| Formula | System | Theory | Remark | Result |
|---|---|---|---|---|
| In-Ga-O in the amorphous phase (In:Ga at. ratio 1:1) | O atom (bonded to 1 In and 2 Ga at 1.81 to 2.14 Å), defect-free, melt-quenched sample 1 | r2SCAN with semicore states | such values missed their lab check; a learned potential made the glass | quadrupole coupling C_Q of ¹⁷O 4.30 MHz |
| amorphous In-Ga-Zn oxide (In:Ga:Zn = 1:2:1) | O atom (bonded to 1 In, 1 Ga and 2 Zn at 1.95 to 2.10 Å), defect-free, quenched sample 2 | r2SCAN with semicore states | such values missed their lab check; a learned potential made the glass | quadrupole coupling C_Q of ¹⁷O 3.95 MHz |
| non-crystalline Ga₂O₃ | O atom (bonded to 3 Ga; 2.94 Å from the defect) at an O vacancy (charge 0; the missing O was bonded to 3 Ga; nearest metals Ga at 1.3 Å, Ga at 1.7 Å, Ga at 3.0 Å, Ga at 3.2 Å and Ga at 3.3 Å) | r2SCAN meta-GGA | such values missed their lab check; a learned potential made the glass; includes a lasting rearrangement of the glass | quadrupole coupling C_Q of ¹⁷O 5.16 MHz; field-gradient asymmetry η 0.38 |
| In-Ga-O in the amorphous phase (In:Ga at. ratio 3:1) | O atom (bonded to 2 In and 1 Ga; 3.35 Å from the defect) at interstitial H (charge -1; as a hydroxyl; nearest metals Ga at 2.4 Å, Ga at 2.5 Å, In at 2.7 Å, Ga at 2.8 Å and In at 3.0 Å) | HSE06 on r2SCAN geometries | such values missed their lab check; a learned potential made the glass; it may ionize in a larger cell; metals trap two of the electrons, and in HSE06 such forms are almost never as stable as charge +1; includes a lasting rearrangement of the glass; the sign means little, as η is near 1 | quadrupole coupling C_Q of ¹⁷O 4.63 MHz |
| amorphous InGaZnO4 | O atom (bonded to 2 In and 1 Ga; 1.74 Å from the defect) at interstitial H (charge +1; as a hydroxyl; nearest metals In at 2.5 Å, Ga at 2.6 Å, Ga at 2.7 Å, Zn at 2.7 Å and In at 3.0 Å) | HSE06 on r2SCAN geometries | such values missed their lab check; a learned potential made the glass | quadrupole coupling C_Q of ¹⁷O 3.51 MHz |
| amorphous oxide with a metal composition of In:Ga:Zn = 1:3:2 | O atom (bonded to 2 Ga and 1 Zn; to 1 In, 1 Ga and 1 Zn without the defect; 2.31 Å from the defect) at interstitial H (charge -1; as H on metal; nearest metals In at 1.7 Å, Zn at 1.9 Å, Ga at 2.3 Å, Ga at 2.9 Å and In at 3.3 Å) | r2SCAN meta-GGA | such values missed their lab check; a learned potential made the glass; usually not the lowest form at this charge | quadrupole coupling C_Q of ¹⁷O 3.44 MHz; field-gradient asymmetry η 0.76 |
| amorphous oxide with a metal composition of In:Ga:Zn = 1:1:2 | O atom (bonded to 1 In, 2 Ga and 1 Zn; to 1 In and 2 Ga without the defect; 4.00 Å from the defect) at an O vacancy holding one H (charge -1; as H on metal; the missing O was bonded to 2 Ga and 1 Zn; nearest metals Ga at 1.6 Å, Zn at 2.0 Å, In at 3.0 Å, Zn at 3.2 Å and Zn at 3.4 Å) | LAK on r2SCAN geometries | such values missed their lab check; a learned potential made the glass; it may ionize in a larger cell; metals trap two of the electrons, and in HSE06 such forms are almost never as stable as charge +1; includes a lasting rearrangement of the glass; the sign means little, as η is near 1 | quadrupole coupling C_Q of ¹⁷O -3.77 MHz |
| amorphous oxide with a metal composition of In:Ga:Zn = 4:1:1 | O atom (bonded to 3 In and 1 Zn at 2.11 to 2.42 Å), defect-free, melt-quenched sample 4 | r2SCAN meta-GGA | such values missed their lab check; a learned potential made the glass | quadrupole coupling C_Q of ¹⁷O 4.49 MHz; field-gradient asymmetry η 0.23 |
| amorphous oxide with a metal composition of In:Ga:Zn = 2:2:1 | O atom (bonded to 3 In and 1 Ga at 1.88 to 2.43 Å), defect-free, melt-quenched sample 7 | LAK on r2SCAN geometries | such values missed their lab check; a learned potential made the glass | quadrupole coupling C_Q of ¹⁷O -3.12 MHz |
| amorphous oxide with a metal composition of In:Ga:Zn = 2:1:1 | O atom (bonded to 3 In and 1 Zn at 1.96 to 2.30 Å), defect-free, melt-quenched sample 4 | r2SCAN with semicore states | such values missed their lab check; a learned potential made the glass | quadrupole coupling C_Q of ¹⁷O -2.23 MHz |
| Ga-Zn-O in the amorphous phase (Ga:Zn at. ratio 2:1) | O atom (bonded to 1 Ga and 2 Zn; to 1 Ga and 3 Zn without the defect; 3.19 Å from the defect) at an O vacancy (charge +2; the missing O was bonded to 1 Ga and 2 Zn; nearest metals Ga at 1.9 Å, Zn at 2.9 Å, Ga at 2.9 Å, Zn at 3.0 Å and Zn at 3.1 Å) | LAK on r2SCAN geometries | such values missed their lab check; a learned potential made the glass | quadrupole coupling C_Q of ¹⁷O 4.39 MHz |
| amorphous oxide with a metal composition of In:Ga:Zn = 5:1:6 | O atom (bonded to 2 In and 2 Zn; 3.36 Å from the defect) at an O vacancy (charge +2; the missing O was bonded to 1 In and 3 Zn; nearest metals Zn at 1.8 Å, Zn at 2.4 Å, Zn at 2.5 Å, Zn at 2.9 Å and In at 3.2 Å) | LAK on r2SCAN geometries | such values missed their lab check; a learned potential made the glass | quadrupole coupling C_Q of ¹⁷O 1.80 MHz |
| non-crystalline In₂O₃ | O atom (bonded to 3 In; 2.92 Å from the defect) at an O vacancy holding one H (charge -1; as H on metal; the missing O was bonded to 3 In; nearest metals In at 1.8 Å, In at 1.9 Å, In at 2.2 Å, In at 3.5 Å and In at 3.5 Å) | LAK on r2SCAN geometries | such values missed their lab check; a learned potential made the glass; it may ionize in a larger cell; metals trap two of the electrons, and in HSE06 such forms are almost never as stable as charge +1 | quadrupole coupling C_Q of ¹⁷O 4.80 MHz |
| Ga-Zn-O in the amorphous phase (Ga:Zn at. ratio 1:5) | O atom (bonded to 1 Ga and 3 Zn; 2.94 Å from the defect) at interstitial H (charge +1; as a hydroxyl; nearest metals Ga at 2.3 Å, Zn at 2.6 Å, Ga at 2.7 Å, Zn at 2.9 Å and Zn at 3.1 Å) | LAK on r2SCAN geometries | such values missed their lab check; a learned potential made the glass | quadrupole coupling C_Q of ¹⁷O -3.31 MHz |
| amorphous oxide with a metal composition of In:Ga:Zn = 2:1:2 | O atom (bonded to 1 In, 1 Ga and 1 Zn; 3.13 Å from the defect) at an O vacancy (charge 0; the missing O was bonded to 1 In, 1 Ga and 2 Zn; nearest metals Zn at 1.6 Å, Ga at 1.8 Å, Zn at 1.8 Å, In at 2.9 Å and Zn at 3.4 Å) | LAK on r2SCAN geometries | such values missed their lab check; a learned potential made the glass | quadrupole coupling C_Q of ¹⁷O 4.20 MHz |
| amorphous oxide with a metal composition of In:Ga:Zn = 10:1:1 | O atom (neighbours In at 2.11 Å (which has 6 O), In at 2.12 Å (6 O), In at 2.14 Å (5 O), In at 2.32 Å (6 O); 3.54 Å from the defect) at an O vacancy (charge +2; the missing O was bonded to 3 In; nearest metals In at 1.9 Å, In at 2.2 Å, In at 2.6 Å, In at 3.5 Å and In at 3.7 Å) | LAK on r2SCAN geometries | such values missed their lab check; a learned potential made the glass; the structure isn't a minimum in HSE06; includes a lasting rearrangement of the glass | quadrupole coupling C_Q of ¹⁷O 2.11 MHz; field-gradient asymmetry η 0.65 |
| amorphous In-Ga-Zn oxide (In:Ga:Zn = 3:1:2) | O atom (bonded to 3 In; 3.64 Å from the defect) at interstitial H (charge -1; as H on metal; nearest metals Zn at 1.6 Å, Zn at 1.7 Å, Ga at 3.1 Å, In at 3.3 Å and In at 3.3 Å) | r2SCAN meta-GGA | such values missed their lab check; a learned potential made the glass; usually not the lowest form at this charge | quadrupole coupling C_Q of ¹⁷O 5.28 MHz; field-gradient asymmetry η 0.21 |
| In-Zn-O in the amorphous phase (In:Zn at. ratio 2:1) | O atom (bonded to 3 In; 3.94 Å from the defect) at an O vacancy holding one H (charge -1; as H on metal; the missing O was bonded to 3 In; nearest metals In at 2.0 Å, In at 2.0 Å, In at 2.2 Å, In at 3.3 Å and In at 3.8 Å) | LAK on r2SCAN geometries | such values missed their lab check; a learned potential made the glass; the structure isn't a minimum in HSE06; it may ionize in a larger cell; metals trap two of the electrons, and in HSE06 such forms are almost never as stable as charge +1; includes a lasting rearrangement of the glass | quadrupole coupling C_Q of ¹⁷O 4.09 MHz |
| In-Zn-O in the amorphous phase (In:Zn at. ratio 1:3) | O atom (bonded to 2 In and 2 Zn; 2.85 Å from the defect) at an O vacancy (charge 0; the missing O was bonded to 4 Zn; nearest metals Zn at 1.5 Å, Zn at 1.9 Å, Zn at 2.2 Å, Zn at 2.3 Å and Zn at 3.3 Å) | LAK on r2SCAN geometries | such values missed their lab check; a learned potential made the glass; includes a lasting rearrangement of the glass | quadrupole coupling C_Q of ¹⁷O -2.27 MHz |
| Ga-Zn-O in the amorphous phase (Ga:Zn at. ratio 5:1) | O atom (bonded to 4 Ga; to 3 Ga without the defect; 3.41 Å from the defect) at an O vacancy holding one H (charge -1; as H on metal; the missing O was bonded to 3 Ga; nearest metals Ga at 1.5 Å, Ga at 1.7 Å, Ga at 1.9 Å, Ga at 3.3 Å and Ga at 3.5 Å) | HSE06 on r2SCAN geometries | such values missed their lab check; a learned potential made the glass; metals trap two of the electrons, and in HSE06 such forms are almost never as stable as charge +1 | quadrupole coupling C_Q of ¹⁷O -1.80 MHz |
| amorphous In-Ga-Zn oxide (In:Ga:Zn = 1:1:4) | O atom (bonded to 1 Ga and 3 Zn; 3.05 Å from the defect) at an O vacancy (charge 0; the missing O was bonded to 4 Zn; nearest metals Zn at 1.7 Å, Zn at 1.9 Å, Zn at 1.9 Å, Zn at 3.0 Å and In at 3.4 Å) | HSE06 on r2SCAN geometries | such values missed their lab check; a learned potential made the glass | quadrupole coupling C_Q of ¹⁷O -1.60 MHz |
| amorphous oxide with a metal composition of In:Ga:Zn = 3:1:1 | O atom (bonded to 2 In and 1 Zn; 3.79 Å from the defect) at an O vacancy (charge +2; the missing O was bonded to 2 In and 1 Zn; nearest metals In at 2.6 Å, In at 2.6 Å, Zn at 2.9 Å, Ga at 3.1 Å and In at 3.5 Å) | r2SCAN meta-GGA | such values missed their lab check; a learned potential made the glass; includes a lasting rearrangement of the glass | quadrupole coupling C_Q of ¹⁷O 4.56 MHz; field-gradient asymmetry η 0.71 |
| amorphous oxide with a metal composition of In:Ga:Zn = 1:3:6 | O atom (bonded to 1 Ga and 2 Zn; 3.70 Å from the defect) at an O vacancy holding two H (charge +2; as one H on metal and a hydroxyl; the missing O was bonded to 1 In, 1 Ga and 2 Zn; nearest metals Ga at 1.9 Å, Zn at 2.0 Å, Zn at 2.2 Å, In at 3.1 Å and Ga at 3.5 Å) | r2SCAN meta-GGA | such values missed their lab check; a learned potential made the glass | quadrupole coupling C_Q of ¹⁷O 4.09 MHz; field-gradient asymmetry η 0.40 |
| Ga-Zn-O in the amorphous phase (Ga:Zn at. ratio 1:1) | O atom (bonded to 3 Zn; 3.20 Å from the defect) at an O vacancy (charge 0; the missing O was bonded to 1 Ga and 3 Zn; nearest metals Zn at 1.5 Å, Ga at 1.7 Å, Zn at 1.8 Å, Zn at 2.5 Å and Ga at 3.3 Å) | LAK on r2SCAN geometries | such values missed their lab check; a learned potential made the glass | quadrupole coupling C_Q of ¹⁷O 4.15 MHz |